{"formula": "wurtzite AlN co-doped with Be (25% of cation sites) and Sn (25% of cation sites)", "case": "zero pressure, one Al₂₄Be₁₂Sn₁₂N₄₈ SQS", "xc": "r2SCAN meta-GGA", "c-axis longitudinal acoustic velocity with piezoelectric stiffening [km/s]": 8.63}
{"formula": "near-interfacial V_O defect containing 2 added H atoms, a-HfO₂ on a-In₂O₃", "case": "depth in a-HfO₂ = 2.0 Å, relative to interface 1", "xc": "r2SCAN meta-GGA", "remark": "one site in one model; shallow levels aren't counted; the passivant doesn't stay bonded at the defect", "stable defect charge from VBM to CBM of amorphous In₂O₃ [e]": 4}
{"formula": "beta-Ga2O3", "sg": "C2/m", "case": "F on O's site next to a vacancy of Ga, charge 0, spin 1, on the Ga site with 4 O at a mean 1.84 Å and the O site with 3 Ga at a mean 1.91 Å, about C1 symmetry, nucleus: Ga with 6 O at 1.89 to 2.03 Å, part of the defect, 3.69 Å from the atom with the most spin", "xc": "r²SCAN on HSE06 geometries", "remark": "the isotropic part lacks core polarization; in a test radical the isotropic part was over 25% off the all-electron value", "Fermi contact term for ⁶⁹Ga [MHz]": -38.7, "Ga-69 dipolar hyperfine constant A_dip (A∥ = A_iso + 2A_dip) [MHz]": -0.86}
{"formula": "H interstitial in amorphous In-Ga-Zn-O (In:Ga:Zn = 2:1:1)", "case": "model 4 (171 atoms/cell), Fermi level at E_C, reservoir ½H₂", "xc": "HISS", "remark": "a learned potential made the glass; not checked against measurements; includes a lasting rearrangement of the glass", "formation energy of a hydroxyl with two nearby trapped electrons at the most stable site in charge state -1 [eV]": -0.25}
{"formula": "first transition state in the aqueous cleavage of the Si-O bond of SiF3-OSi(OH)3 (a cluster model of SiO2) by HF with acetic acid", "case": "3 further explicit waters, etchant at 1 mol/L, its parts already together, associative path; at this point: Si-F forms and H transfer", "xc": "B3LYP-D4/C-PCM", "Si–O(leaving group) distance [Å]": 1.589, "imaginary frequency (absolute value) [cm-1]": 194, "r(Si–F, forming) [Å]": 2.325, "attack angle relative to the bond to the leaving group [deg]": 83}
{"formula": "amorphous indium gallium zinc oxide with an atomic ratio of In:Ga:Zn = 4:2:3", "case": "O atom (bonded to 1 In, 1 Ga and 1 Zn; 3.96 Å from the defect) at an O vacancy (charge 0; the missing O was bonded to 1 In, 1 Ga and 1 Zn; nearest metals Ga at 1.5 Å, Zn at 1.6 Å, In at 2.1 Å, In at 3.2 Å and In at 3.4 Å)", "xc": "LAK on r²SCAN geometries", "remark": "such values missed their lab check; a learned potential made the glass", "oxygen-17 quadrupolar coupling C_Q [MHz]": 5.21}
{"formula": "α-cristobalite SiO2(101) with 4.9 F per nm²", "case": "etch step (*O)2SiF2 + CF4(g) → (*O)SiF3 + *OCF3 (CF4 breaking the Si-O back bond; once the site has reacted with 1 HF), 1.63 nm² cell", "xc": "RPBE//r²SCAN+rVV10", "remark": "r2SCAN+rVV10 missed its lab check on barriers", "E_a (from the adsorbed state) [eV]": 3.63, "transition-state energy minus the sum of the isolated reactant energies [eV]": 3.85, "reverse barrier [eV]": 2.37, "effective activation energy E_a,eff (greatest rise from any state to any later state) [eV]": 3.85}
{"formula": "rutile-structured TiO₂ with Ti-site Si substitution (1 in 8 f.u.)", "case": "(110) epi layer, fully strained to IrO₂, sp. gr. Cm, ideal rutile cell setting, a ≤ b", "xc": "r²SCAN+rVV10", "remark": "not checked against measurements; for one orientation of the dopants; the cell is polar, so this may be a frozen ferroelectric's response; undoped rutile TiO2 comes out much too soft; includes local shifts around the defects", "ionic dipole moment per unit volume from formal charges [μC/cm2]": 47.9}
{"formula": "TiN(111), with a full layer of O in the places of the next N, and H on one O in three, carrying the product of O-H* + RuCp2 → O-Ru(C5H5)* + CpH", "case": "reaction Ru(C5H5)* + H2 → RuH* + CpH, surface cell area 0.93 nm²", "xc": "r²SCAN+rVV10", "remark": "an unconfirmed saddle; its electronic state is in doubt; the saddle covers only an earlier part of the step", "lower limit on the imaginary-mode wavenumber at the TS [cm-1]": 258}
{"formula": "clean α-Al₂O₃(0001) surface", "case": "ordered monolayer of the amine C12H27N (R-NH2 → RNH2*, R = dodecyl), 5.11 molecules/nm², 1 per cell", "xc": "rev-vdW-DF2", "remark": "this kind of calculation missed its lab check; such changes were mostly too negative", "ΔΦ (vacuum level shift, no band bending) [eV]": -3.68}
{"formula": "Ge(100)-(2×1), with one OH and one H on each dimer, and every OH on the same side of the row", "case": "band of the bend of OH bonded to Ge and Hf (the lower in wavenumber of 2 such; one mode per cell) at the reacting site after the step O-H* + HfCl4 → O-HfCl3* + HCl, 1.3 nm² cell", "xc": "rev-vdW-DF2", "remark": "not checked against measurements; the product may have lower forms", "IR intensity per cell with the field normal to the surface [km/mol]": 1.2}
{"formula": "SiH2(NMe2)2 adsorbed on bare CoSi2(111), ending in a Si-Co-Si trilayer", "case": "non-dissociative adsorption, θ = 0.91 nm⁻²", "xc": "rev-vdW-DF2", "remark": "partly dissociated, with a bond stretched by over 18%", "shortest Si_ads–Co_surf bond distance [Å]": 2.37}